Simulation summary

Formula  System  Theory  Remark  Lowest-formation-energy charge state with the Fermi level at the valence band edge of amorphous InGaZnO4 [e]  Stable defect charge for the Fermi level at the bottom of the conduction band of amorphous InGaZnO4 [e]
extra O atom at an interstitial site near the amorphous SiO2/amorphous InGaZnO4 interface  1.7 Å into the amorphous InGaZnO4 from interface 2, bonded to 1 O at charge +2, bonded to 1 Ga + 1 In + 1 Zn at charge -2  TASK  one site in one model; shallow levels aren't counted  1  -2